We ran PBEsol ΔSCF on HSE06 geometries on a Si atom (bonded to 3 Si at 2.35 to 2.39 Å and 1 As at 2.45 Å; bonded to the added As; 0.9 Å into the Si from the interface) at a Si dangling bond (backed by two O and one Si) with As in place of the Si (charge 0; 1.5 Å into the amorphous SiO2 from the interface) in a stack of SiO2-on-silicon system with (110) substrate orientation (remark: atoms' shifts narrowly missed their lab check; one small model of the interface; the frozen core made Si's shifts 12% too large in test molecules) and found that its Si 2p binding energy minus its mean over interior atoms of the silicon without the defect is -0.09 eV, its Si 2p binding energy shift due to initial-state effects, relative to the line averaged over the silicon interior before the defect is introduced is -0.17 eV and its Si 2p BE shift due to core-hole screening, relative to the mean line inside the Si in the absence of the defect is 0.08 eV. When a Si atom (bonded to 1 O at 1.76 Å and 3 C at 1.81 Å; 0.0 Å from the defect's centre; 0.6 Å into the 4H-SiC from the interface) at a Si dangling bond (backed by three C) (charge +1; 0.6 Å into the 4H-SiC from the interface) in a stack of 4H-SiC(1-100)/SiO2 interface structure is calculated with PBEsol ΔSCF on HSE06 geometries (remark: atoms' shifts narrowly missed their lab check; one small model of the interface; the frozen core made Si's shifts 12% too large in test molecules), the Si 2p core-level shift (CLS) referenced to the same atom in the defect-free cell is 1.81 eV, the initial-state contribution to the Si 2p core-level shift relative to the same atom without the defect is 1.90 eV and the final-state component of the Si 2p CLS vs. the same atom in the defect-free cell is -0.09 eV.